Simulation summary

ωB97M-V/C-PCM//B3LYP-D4 run on splitting of Zn(OH)(H₂O)₂-OIn(OH)₂(H₂O) at the Zn-O linkage by aqueous HCl etchant (cluster model for IGZO, ITO and other In, Ga, Zn or Sn oxides), 3 further explicit waters, etchant at 1 mol/L, its parts already together, a path on which the metal first binds the new group (remark: this method missed its lab check; the change with temperature is unreliable; the metal has fewer neighbors than in many solids, so may react far more easily than its film; the metal may hold too few waters; ωB97M-V's barriers on metals are below measured ones; forms with a further bridge, which can be much lower, were left out) finished: per-bond log10 TST rate (rate in s⁻¹) for 1 M preassociated etchant at T = 80 °C = 9.5
PBE0-D3(BJ)/SMD//B3LYP-D4 run on water-induced Si–O bond rupture facilitated by aqueous H₂SO₄ in the organosilicate low-k model compound Si(CH₃)₃-OSiH₃, 3 further explicit waters, etchant at 1 mol/L, its parts already together, associative path (remark: this method missed its lab check; the change with temperature is unreliable) finished: per-bond log10 TST rate (rate in s⁻¹) for 1 M preassociated etchant at T = 80 °C = -2.7, per-bond log10 TST rate (rate in s⁻¹) for 1 M preassociated etchant at T = 160 °C = -1.4
LC-ωPBE-D3(BJ)/SMD//B3LYP-D4 run on wet-etch step in which aqueous OH⁻ breaks the Si-H bond of SiGe (modeled as the cluster SiH(GeH₃)₂-H), 3 further explicit waters, etchant at 1 mol/L, associative path (remark: this method missed its lab check; the change with temperature is unreliable) finished: log10 k (Eyring, per bond, k in s⁻¹, 80 °C, 1 M etchant) = -0.4
ωB97M-V/C-PCM//B3LYP-D4 run on the aqueous cleavage of the Si-N bond of Si(NH2)2F-NHSiH3 (a cluster model of silicon nitride) by acetic acid, 3 further explicit waters, etchant at 1 mol/L, associative path (remark: this method missed its lab check; the change with temperature is unreliable; probably overstates the barrier, as another protonated group would leave first; ωB97M-V's Si-N barriers are far below those from measured etch rates) finished: log10 k (Eyring, per bond, k in s⁻¹, 80 °C, 1 M etchant) = 4.8
LC-ωPBE-D3(BJ)/SMD//B3LYP-D4 run on the aqueous cleavage of the Si-N bond of Si(NHSiH3)(NH2)2-NHSiH3 (a cluster model of silicon nitride) by H3PO4, 3 further explicit waters, etchant at 1 mol/L, associative path (remark: this method missed its lab check; the change with temperature is unreliable; probably overstates the barrier, as another protonated group would leave first; ωB97M-V's Si-N barriers are far below those from measured etch rates) finished: log10 k (Eyring, per bond, k in s⁻¹, 80 °C, 1 M etchant) = 5.4, log10 k (Eyring, per bond, k in s⁻¹, 160 °C, 1 M etchant) = 6.5
DLPNO-CCSD(T)/CBS//B3LYP-D4 plus ωB97M-V/SMD solvation run on Si-N cleavage reaction in the SiN_x wet etch by aqueous HF (model cluster Si(NH₂)₂F-NHSiH₃), 3 further explicit waters, etchant at 1 mol/L, associative path (remark: this method missed its lab check; the change with temperature is unreliable; probably overstates the barrier, as another protonated group would leave first; another path, with a much lower barrier, may be taken instead; ωB97M-V's Si-N barriers are far below those from measured etch rates) finished: log10 k (Eyring, per bond, k in s⁻¹, 80 °C, 1 M etchant) = 3.1
DLPNO-CCSD(T)/CBS//B3LYP-D4 plus ωB97M-V/SMD solvation run on the aqueous cleavage of the Si-N bond of Si(NHSiH3)(NH2)2-NH2 (a cluster model of silicon nitride) by F⁻, 3 further explicit waters, etchant at 1 mol/L, associative path (remark: this method missed its lab check; the change with temperature is unreliable; ωB97M-V's Si-N barriers are far below those from measured etch rates) finished: log10 k (Eyring, per bond, k in s⁻¹, 80 °C, 1 M etchant) = -0.3
LC-ωPBE-D3(BJ)/SMD//B3LYP-D4 run on hydrolysis of the B–O bond in the B₂O₃ cluster model B(OH)₂-OB(OH)₂ by H2O in aqueous solution, 3 further explicit waters, in pure water, associative path (remark: this method missed its lab check; the change with temperature is unreliable) finished: log10 of the Eyring rate constant per bond (s⁻¹) in pure water at 80 °C = 4.3, log10 of the Eyring rate constant per bond (s⁻¹) in pure water at 160 °C = 4.4
ωB97M-V/C-PCM//B3LYP-D4 run on cleavage of the Zr–O bond of the zirconium silicate cluster model Zr(OH)₃-OSi(OH)₃ by HF₂⁻ in water, 3 further explicit waters, etchant at 1 mol/L, a path on which the metal first binds the new group (remark: this method missed its lab check; the change with temperature is unreliable; the metal has fewer neighbors than in many solids, so may react far more easily than its film; the metal may hold too few waters; ωB97M-V's barriers on metals are below measured ones; forms with a further bridge, which can be much lower, were left out) finished: log10 k (Eyring, per bond, k in s⁻¹, 80 °C, 1 M etchant) = 3.3
PBE0-D3(BJ)/SMD//B3LYP-D4 run on Si–O bond cleavage in Si(OH)₃-OSi(OH)₃ (a cluster model of SiO₂) by HF together with H₃O⁺ in aqueous solution, 3 further explicit waters, etchant at 1 mol/L, its parts already together, associative path (remark: this method missed its lab check; the change with temperature is unreliable) finished: per-bond log10 TST rate (rate in s⁻¹) for 1 M preassociated etchant at T = 80 °C = 2.4
r²SCAN-D4/SMD//B3LYP-D4 run on the aqueous cleavage of the In-N bond of In(OH)2(H2O)-NHIn(OH)2(H2O) (a cluster model of InN) by water, 3 further explicit waters, in pure water, hydrolysis (remark: this method missed its lab check; the change with temperature is unreliable; the metal has fewer neighbors than in many solids, so may react far more easily than its film; the metal may hold too few waters; ωB97M-V's barriers on metals are below measured ones; forms with a further bridge, which can be much lower, were left out) finished: log10 of the Eyring rate constant per bond (s⁻¹) in pure water at 80 °C = 4.0, log10 of the Eyring rate constant per bond (s⁻¹) in pure water at 160 °C = 5.7
ωB97M-V/C-PCM//B3LYP-D4 run on Ge–Sn bond oxidation in Ge(OH)₃-SnH₃ (GeSn cluster model) by aqueous H₂O₂, 3 further explicit waters, etchant at 1 mol/L, multistep oxidation (remark: this method missed its lab check; the change with temperature is unreliable; probably too high, as this functional overestimates saddles with a long O-O bond) finished: log10 k (Eyring, per bond, k in s⁻¹, 80 °C, 1 M etchant) = -5.9
PBE0-D3(BJ)/SMD//B3LYP-D4 run on rupture of the Si–O bond of the HSQ model compound SiH(OH)₂–OSiH₃ by the combined action of HF and H₃O⁺ in aqueous media, 3 further explicit waters, etchant at 1 mol/L, its parts already together, associative path (remark: this method missed its lab check; the change with temperature is unreliable) finished: per-bond log10 TST rate (rate in s⁻¹) for 1 M preassociated etchant at T = 80 °C = 2.1
PBE0-D3(BJ)/SMD//B3LYP-D4 run on oxidation of the Ge–H bond in the germanium cluster model GeH(GeH₃)₂-H by HO₂⁻ in water, no further explicit waters, etchant at 1 mol/L, one-step oxidation (remark: this method missed its lab check; the change with temperature is unreliable; B3LYP-D4 and ωB97M-V disagree, so the saddle may be misplaced; with so few waters the separated reactants lie too high, so the etchant seems too reactive; ωB97M-V's barriers for Ge and SiGe are far above those from measured etch rates) finished: log10 k (Eyring, per bond, k in s⁻¹, 80 °C, 1 M etchant) = -0.5
r²SCAN-D4/SMD//B3LYP-D4 run on Si–O bond cleavage in Si(OH)₃-OSi(OH)₃ (a cluster model of SiO₂) by H₃PO₄ together with H₃O⁺ in aqueous solution, 3 further explicit waters, etchant at 1 mol/L, its parts already together, associative path (remark: this method missed its lab check; the change with temperature is unreliable) finished: per-bond log10 TST rate (rate in s⁻¹) for 1 M preassociated etchant at T = 80 °C = 3.4, per-bond log10 TST rate (rate in s⁻¹) for 1 M preassociated etchant at T = 160 °C = 3.0
PBE0-D3(BJ)/SMD//B3LYP-D4 run on cleavage of the silicon–chlorine bond by aqueous F⁻ on a halogen-etched silicon surface modeled as a Si(SiH₃)₃–Cl cluster, no further explicit waters, etchant at 1 mol/L, direct path with no adduct (remark: this method missed its lab check; the change with temperature is unreliable; rough, as its top isn't a saddle; with so few waters the separated reactants lie too high, so the etchant seems too reactive) finished: log10 k (Eyring, per bond, k in s⁻¹, 80 °C, 1 M etchant) = 8.6
PBE0-D3(BJ)/SMD//B3LYP-D4 run on Si–Ge bond scission in aqueous Si(GeH₃)(OH)₂-GeH₃, a molecular model of SiGe, by H2O with the aid of HF, 3 further explicit waters, etchant at 1 mol/L, direct path with no adduct (remark: this method missed its lab check; the change with temperature is unreliable; ωB97M-V's barriers for Ge and SiGe are far above those from measured etch rates) finished: log10 k (Eyring, per bond, k in s⁻¹, 80 °C, 1 M etchant) = -0.9
ωB97M-V/C-PCM//B3LYP-D4 run on Si-O bond breaking by OH⁻(aq) in SiO₂ modeled as a Si(OH)₃-OSi(OH)₃ cluster, no further explicit waters, etchant at 1 mol/L, associative path (remark: this method missed its lab check; the change with temperature is unreliable; with so few waters the separated reactants lie too high, so the etchant seems too reactive) finished: log10 k (Eyring, per bond, k in s⁻¹, 80 °C, 1 M etchant) = 6.7
LC-ωPBE-D3(BJ)/SMD//B3LYP-D4 run on aqueous etch step in which H₃PO₄ breaks the Si-N bond of Si(OH)₂-NH in silicon nitride modeled as the ring cluster Si(OH)₂NH(SiH₂NH), 3 further explicit waters, etchant at 1 mol/L, associative path (remark: this method missed its lab check; the change with temperature is unreliable; rough, as its top isn't a saddle; ωB97M-V's Si-N barriers are far below those from measured etch rates) finished: log10 k (Eyring, per bond, k in s⁻¹, 80 °C, 1 M etchant) = 9.9, log10 k (Eyring, per bond, k in s⁻¹, 160 °C, 1 M etchant) = 8.5
r²SCAN-D4/SMD//B3LYP-D4 run on aqueous cleavage of the Si-O bond of Si(CH3)3-OSiH3 (a cluster model of a low-k organosilicate) by HF with acetic acid, 3 further explicit waters, etchant at 1 mol/L, its parts already together, direct path with no adduct (remark: this method missed its lab check; the change with temperature is unreliable) finished: per-bond log10 TST rate (rate in s⁻¹) for 1 M preassociated etchant at T = 80 °C = -2.3
ωB97M-V/C-PCM//B3LYP-D4 run on aqueous GeH₃-H + F⁻ reaction (Ge–H scission), 3 further explicit waters, etchant at 1 mol/L, direct path with no adduct (remark: this method missed its lab check; the change with temperature is unreliable; ωB97M-V's barriers for Ge and SiGe are far above those from measured etch rates) finished: log10 k (Eyring, per bond, k in s⁻¹, 80 °C, 1 M etchant) = -12.9
LC-ωPBE-D3(BJ)/SMD//B3LYP-D4 run on Si-Ge bond breaking by OH⁻(aq) in SiGe modeled as a SiH₂(OH)-Ge(GeH₃)₃ cluster, 3 further explicit waters, etchant at 1 mol/L, associative path (remark: this method missed its lab check; the change with temperature is unreliable; ωB97M-V's barriers for Ge and SiGe are far above those from measured etch rates) finished: log10 k (Eyring, per bond, k in s⁻¹, 80 °C, 1 M etchant) = 4.0
LC-ωPBE-D3(BJ)/SMD//B3LYP-D4 run on Zr–N hydrolysis step in wet etching of surface-oxidized zirconium nitride by aqueous acid (H₃O⁺ on the Zr(OH)₃-NH₂ cluster), 3 further explicit waters, etchant at 1 mol/L, hydrolysis (remark: this method missed its lab check; the change with temperature is unreliable; the metal has fewer neighbors than in many solids, so may react far more easily than its film; the metal may hold too few waters; ωB97M-V's barriers on metals are below measured ones) finished: log10 k (Eyring, per bond, k in s⁻¹, 80 °C, 1 M etchant) = 4.7, log10 k (Eyring, per bond, k in s⁻¹, 160 °C, 1 M etchant) = 6.2
PBE0-D3(BJ)/SMD//B3LYP-D4 run on the aqueous cleavage of the Si-Ge bond of Si(OSiH3)3-GeH3 (a cluster model of SiGe under its native oxide) by F⁻, 3 further explicit waters, etchant at 1 mol/L, associative path (remark: this method missed its lab check; the change with temperature is unreliable; rough, as its top isn't a saddle; ωB97M-V's barriers for Ge and SiGe are far above those from measured etch rates) finished: log10 k (Eyring, per bond, k in s⁻¹, 80 °C, 1 M etchant) = 3.2
LC-ωPBE-D3(BJ)/SMD//B3LYP-D4 run on aqueous cleavage of the In-O bond of In(OH)2(H2O)-OZn(OH)(H2O)2 (a cluster model of an oxide of In, Ga, Zn or Sn, such as IGZO or ITO) by acid hydrolysis with H3O⁺, 3 further explicit waters, etchant at 1 mol/L, hydrolysis (remark: this method missed its lab check; the change with temperature is unreliable; the metal has fewer neighbors than in many solids, so may react far more easily than its film; the metal may hold too few waters; ωB97M-V's barriers on metals are below measured ones; forms with a further bridge, which can be much lower, were left out) finished: log10 k (Eyring, per bond, k in s⁻¹, 80 °C, 1 M etchant) = 5.4, log10 k (Eyring, per bond, k in s⁻¹, 160 °C, 1 M etchant) = 6.6
ωB97M-V/C-PCM//B3LYP-D4 run on aqueous cleavage of the Si-H bond of Si(OSiH3)(SiH3)(OH)-H (a cluster model of silicon with oxygen) by water, 3 further explicit waters, in pure water, associative path (remark: this method missed its lab check; the change with temperature is unreliable) finished: log10 of the Eyring rate constant per bond (s⁻¹) in pure water at 80 °C = -2.9, log10 of the Eyring rate constant per bond (s⁻¹) in pure water at 160 °C = -1.6
PBE0-D3(BJ)/SMD//B3LYP-D4 run on reaction in which water breaks the Si-F bond of aqueous Si(OH)₃-F, 3 further explicit waters, in pure water, associative path (remark: this method missed its lab check; the change with temperature is unreliable) finished: log10 of the Eyring rate constant per bond (s⁻¹) in pure water at 80 °C = 0.3, log10 of the Eyring rate constant per bond (s⁻¹) in pure water at 160 °C = 0.9
LC-ωPBE-D3(BJ)/SMD//B3LYP-D4 run on the aqueous cleavage of the Si-N bond of Si(NH2)3-NHSi(CH3)3 (a cluster model of SiCN) by H3PO4, 3 further explicit waters, etchant at 1 mol/L, associative path (remark: this method missed its lab check; the change with temperature is unreliable; probably overstates the barrier, as another protonated group would leave first; ωB97M-V's Si-N barriers are far below those from measured etch rates) finished: log10 k (Eyring, per bond, k in s⁻¹, 80 °C, 1 M etchant) = 4.8, log10 k (Eyring, per bond, k in s⁻¹, 160 °C, 1 M etchant) = 6.6
r²SCAN-D4/SMD//B3LYP-D4 run on splitting of the Ta–N bond of TaO(OH)₂-NHTaO(OH)₂ (a molecular model of the oxidised surface of tantalum nitride) on reaction with H₃PO₄ in water, 3 further explicit waters, etchant at 1 mol/L, a path on which the metal first binds the new group (remark: this method missed its lab check; the change with temperature is unreliable; the metal has fewer neighbors than in many solids, so may react far more easily than its film; the metal may hold too few waters; ωB97M-V's barriers on metals are below measured ones; forms with a further bridge, which can be much lower, were left out) finished: log10 k (Eyring, per bond, k in s⁻¹, 80 °C, 1 M etchant) = 3.1, log10 k (Eyring, per bond, k in s⁻¹, 160 °C, 1 M etchant) = 5.0
LC-ωPBE-D3(BJ)/SMD//B3LYP-D4 run on wet-etch step in which aqueous HF₂⁻ breaks the Si(OH)F-Si bond on a Si(100)-like edge of the H-capped Si10 cage, 3 further explicit waters, etchant at 1 mol/L, associative path (remark: this method missed its lab check; the change with temperature is unreliable) finished: log10 k (Eyring, per bond, k in s⁻¹, 80 °C, 1 M etchant) = 2.7
DLPNO-CCSD(T)/CBS//B3LYP-D4 plus ωB97M-V/SMD solvation run on the aqueous cleavage of the Si-Cl bond of SiH2(SiH3)-Cl (a cluster model of silicon after a halogen's etch) by OH⁻, 3 further explicit waters, etchant at 1 mol/L, direct path with no adduct (remark: this method missed its lab check; the change with temperature is unreliable; rough, as its top isn't a saddle) finished: log10 k (Eyring, per bond, k in s⁻¹, 80 °C, 1 M etchant) = 6.9
LC-ωPBE-D3(BJ)/SMD//B3LYP-D4 run on N(CH₃)₄⁺-assisted Si–O cleavage by aqueous OH⁻ in the Si(OH)₂F-OSi(OH)₃ model of SiO₂, 3 further explicit waters, etchant at 1 mol/L, its parts already together, associative path (remark: this method missed its lab check; the change with temperature is unreliable) finished: per-bond log10 TST rate (rate in s⁻¹) for 1 M preassociated etchant at T = 80 °C = 5.7